{"formula": "H-terminated Si(110) except at the reaction site", "case": "reaction SiH3Cl(g) → SiH3* + Cl* (dissociative adsorption) at two bonded surface atoms (bare Si and bare Si), slab model with a 1.25 nm² lateral cell", "xc": "transition-state theory on RPBE//r2SCAN+rVV10", "remark": "r2SCAN+rVV10 missed its lab check on barriers", "log10 of the rate of crossing the barrier in s⁻¹ (from the gas at 1 Torr, per free site, 400 °C)": -1.8, "log10 of the rate of crossing the barrier in s⁻¹ (from the gas at 1 Torr, per free site, 600 °C)": -1.0, "log10 of the rate of crossing the barrier in s⁻¹ (from the gas at 1 Torr, per free site, 800 °C)": -0.4, "log10 of the rate of crossing the barrier in s⁻¹ (from the gas at 1 Torr, per free site, 1000 °C)": 0.0}
{"formula": "SiO2(101) surface (α-cristobalite) bearing 4.9 OH/nm² as single silanols", "case": "reaction O-Mo(NtBu)2(NMe2)* + H2S → O-Mo(NtBu)2(SH)* + HNMe2 (co-reactant's ligand exchange; following O-H* + Mo(NtBu)2(NMe2)2 → O-Mo(NtBu)2(NMe2)* + HNMe2; the grafted Mo is bonded to one O of the surface), slab model with a 1.63 nm² lateral cell", "xc": "transition-state theory on ωB97M-V//r2SCAN+rVV10", "remark": "r2SCAN+rVV10 missed its lab check on barriers; the products lie above the transition state", "log10 of the rate of crossing the barrier in s⁻¹ (from the gas at 1 Torr, per free site, 100 °C)": 2.0, "log10 of the rate of crossing the barrier in s⁻¹ (from the gas at 1 Torr, per free site, 200 °C)": 1.9, "log10 of the rate of crossing the barrier in s⁻¹ (from the gas at 1 Torr, per free site, 300 °C)": 1.9, "log10 of the rate of crossing the barrier in s⁻¹ (from the gas at 1 Torr, per free site, 400 °C)": 1.9, "log10 of the rate constant of crossing the barrier in s⁻¹ (from an intermediate, 100 °C)": 2.9, "log10 of the rate constant of crossing the barrier in s⁻¹ (from an intermediate, 200 °C)": 4.8}